{"compound": "Cd3F2Br2Cl2", "space_group": "Fmmm", "system": "uniaxial [010] strain of -1%", "method": "PET-OMAD-S+D3(BJ) (machine-learned potential)", "E_strain [meV per atom]": 0.424, "uniaxial stress σ (positive in tension) [GPa]": -0.499}
{"compound": "YGaTe2H2", "space_group": "Pmm2", "method": "DFT (PBEsol)", "remark": "doubtful", "mean NN distance [Å]": 2.309, "lattice constant c [Å]": 7.819}
{"compound": "AuCu6", "space_group": "R-3m", "system": "uniaxial [0001] strain of -1%", "method": "DFT (PBEsol)", "remark": "doubtful", "mean strain normal to the load axis [%]": 0.297}
{"compound": "Zn3GeO4", "space_group": "R3m", "method": "DFT-LDA", "average electron effective mass [m_e]": 0.16}
{"compound": "GaP", "space_group": "R-3m", "system": "biaxially strained by +2% in the (11-20) plane, cell otherwise fixed", "method": "DFT (PBEsol)", "mean NN distance [Å]": 2.312, "shortest bond length from P to its first coordination sphere [Å]": 2.230, "maximum first-shell P–neighbour separation r_max [Å]": 2.410}
{"compound": "Li2PtPdZn4", "space_group": "R-3m", "method": "MACE-MPA-0 (machine-learned potential)", "elastic constant C44 [GPa]": 23.16}
{"compound": "HFeS2", "space_group": "Cmcm", "system": "at a pressure of 6 GPa", "method": "DFT (PBEsol)", "remark": "doubtful", "average volume per atom [A^3/atom]": 12.7}
{"compound": "Ag2Cu2Al", "space_group": "R3m", "system": "uniaxial [0001] strain of +1.2%", "method": "DFT (PBEsol)", "unit-cell parameter a [Å]": 2.774, "lattice constant c [Å]": 32.44, "volumetric mass density [g/cm3]": 8.519, "mean NN distance [Å]": 2.608, "shortest bond length from Al to its first coordination sphere [Å]": 2.551, "maximum first-shell Al–neighbour separation r_max [Å]": 2.786}
{"compound": "MoRuN2", "space_group": "Pnnm", "method": "WC", "remark": "doubtful: it includes the strain energy of another functional's geometry", "heat of formation [eV/atom]": -0.07}
{"compound": "Zn2SSe", "space_group": "P63mc", "method": "DFT (PBE)", "lowest zone-centre optic mode frequency (negative when imaginary) [cm-1]": 44.22}
{"compound": "Ag2H", "space_group": "P-3m1", "method": "DFT-LDA", "lowest zone-centre optic mode frequency (negative when imaginary) [cm-1]": 71.79}
{"compound": "Au2Ag3In5Sn2", "space_group": "Cm", "system": "(001)-plane biaxial strain: +1%", "method": "DFT (PBEsol)", "DOS within ~0.4 eV of EF [states/eV per atom]": 0.366}